Formula	Case	Theory	Remark	Result
OH⁻-mediated Ge–Si bond scission in the SiGe model cluster GeH(SiH<sub>3</sub>)<sub>2</sub>-SiH<sub>3</sub> in water	3 further explicit waters, etchant at 1 mol/L, direct path with no adduct	LC-ωPBE-D3(BJ)/SMD//B3LYP-D4	this method missed its lab check; no saddle was found, so a constrained structure stands in for it	G(TS1) − G(separated reactants) for Ge-O formation and Ge-Si cleavage at 25 °C 141.2 kJ/mol
the aqueous cleavage of the Si-Ge bond of Si(GeH3)(OH)2-GeH3 (a cluster model of SiGe) by water	3 further explicit waters, in pure water, associative path	PBE0-D3(BJ)/SMD//B3LYP-D4	this method missed its lab check; in ωB97M-V/SMD it lies below a neighboring minimum, so is no barrier from that side	G(TS1) − G(separated reactants) for Si–O bond formation with H transfer at 25 °C 64.2 kJ/mol; Gibbs free energy of TS3 (H transfer) relative to the separated reactants at 25 °C 41.6 kJ/mol
F⁻ attack on a Sn(OH)<sub>3</sub>-OSn(OH)<sub>3</sub> cluster representing SnO<sub>2</sub> with Sn–O bond rupture in aqueous medium	1 further explicit water, etchant at 1 mol/L, a path on which the metal first binds the new group	LC-ωPBE-D3(BJ)/SMD//B3LYP-D4	this method missed its lab check; in ωB97M-V/SMD it lies below a neighboring minimum, so is no barrier from that side; includes the metal's uptake of water; the metal may hold too few waters; with so few waters the separated reactants lie too high, so the etchant seems too reactive; forms with a further bridge, which can be much lower, were left out	G(TS1) − G(separated reactants) for Sn–F bond formation with H transfer at 25 °C -44.3 kJ/mol
neutral Ge–Si bond hydrolysis in GeF<sub>3</sub>–SiH<sub>3</sub> (SiGe cluster model) in water	3 further explicit waters, in pure water, associative path	PBE0-D3(BJ)/SMD//B3LYP-D4	this method missed its lab check; no saddle was found, so a constrained structure stands in for it	ΔG‡(TS1) vs. separated reactants (Ge–O formation, 25 °C) 22.6 kJ/mol
the aqueous cleavage of the Si-O bond of Si(OH)3-OH by H3PO4 with H3O⁺	3 further explicit waters, etchant at 1 mol/L, its parts already together, associative path	r2SCAN-D4/SMD//B3LYP-D4	this method missed its lab check; in ωB97M-V/SMD it lies below a neighboring minimum, so is no barrier from that side	ΔG‡(TS1) vs. separated reactants (Si–O formation, 25 °C) 40.8 kJ/mol
breaking of the silicon-silicon bond in SiH<sub>2</sub>(OH)-SiH<sub>2</sub>OH (a molecular model of silicon) by liquid water	3 further explicit waters, in pure water, associative path	ωB97M-V/C-PCM//B3LYP-D4	this method missed its lab check; in ωB97M-V/SMD it lies below a neighboring minimum, so is no barrier from that side	G(TS1) − ΣG(isolated reactants) at 25 °C (Si–O bond formation and 2 H transfers) 90.6 kJ/mol
oxidation of the Ge-H bond in the SiGe cluster model Ge(SiH<sub>3</sub>)<sub>2</sub>F-H by aqueous peracetic acid	3 further explicit waters, etchant at 1 mol/L, multistep oxidation	PBE0-D3(BJ)/SMD//B3LYP-D4	this method missed its lab check; no saddle was found, so a constrained structure stands in for it	ΔG‡(TS1) vs. separated reactants (Ge–O formation, 25 °C) 28.0 kJ/mol
H<sub>3</sub>PO<sub>4</sub>-promoted Si–N hydrolysis of the silicon nitride model cluster Si(NH<sub>2</sub>)<sub>2</sub>(OH)-NHSiH<sub>3</sub> in water	3 further explicit waters, etchant at 1 mol/L, associative path	r2SCAN-D4/SMD//B3LYP-D4	this method missed its lab check; the vibrations don't confirm a saddle	ΔG‡(TS1) vs. separated reactants (Si–O formation, 25 °C) 5.9 kJ/mol
aqueous-phase Sn–O bond scission by HF + H<sub>3</sub>O⁺ in the SnO<sub>2</sub> model cluster Sn(OH)<sub>2</sub>F-OSn(OH)<sub>3</sub>	3 further explicit waters, etchant at 1 mol/L, its parts already together, a path on which the metal first binds the new group	PBE0-D3(BJ)/SMD//B3LYP-D4	this method missed its lab check; the vibrations don't confirm a saddle; includes the metal's uptake of water; the metal may hold too few waters; forms with a further bridge, which can be much lower, were left out	G(TS1) − ΣG(isolated reactants) at 25 °C (Sn–F bond formation and 2 H transfers) -69.1 kJ/mol
Si-Si bond cleavage in SiH(OSiH<sub>3</sub>)(SiH<sub>3</sub>)-SiH<sub>3</sub> (a cluster model of the native oxide on silicon) by OH⁻ in aqueous solution	3 further explicit waters, etchant at 1 mol/L, associative path	ωB97M-V/C-PCM//B3LYP-D4	this method missed its lab check; in ωB97M-V/SMD it lies below a neighboring minimum, so is no barrier from that side	G(TS1) − G(separated reactants) for Si–O bond formation with H transfer at 25 °C 31.0 kJ/mol
oxidation of the Si-Si bond in the SiGe cluster model Si(GeH<sub>3</sub>)<sub>2</sub>(OH)-SiH<sub>3</sub> by aqueous H<sub>2</sub>O<sub>2</sub>	3 further explicit waters, etchant at 1 mol/L, multistep oxidation	ωB97M-V/C-PCM//B3LYP-D4	this method missed its lab check; in ωB97M-V/SMD it lies below a neighboring minimum, so is no barrier from that side	G(TS1) − G(separated reactants) for Si–O bond formation with H transfer at 25 °C 72.1 kJ/mol
AcOOH-mediated oxidation of the silicon model compound Si(SiH<sub>3</sub>)<sub>2</sub>F–SiH<sub>3</sub> at its Si–Si bond in water	3 further explicit waters, etchant at 1 mol/L, multistep oxidation	PBE0-D3(BJ)/SMD//B3LYP-D4	this method missed its lab check; in ωB97M-V/SMD it lies below a neighboring minimum, so is no barrier from that side	G(TS1) − ΣG(isolated reactants) at 25 °C (Si–O bond formation and 2 H transfers) 44.1 kJ/mol